Crystal & Space group & System & Theory & Result \\
\hline
LaPtGe2 & P2_1/m & - & PBEsol & volume 20.6 Å³ per atom \\
Mo2AlN & P6_3/mmc & P_N, 25% P-doped & PBEsol & density of states within about 0.4 eV of the Fermi level 0.670 states/eV per atom \\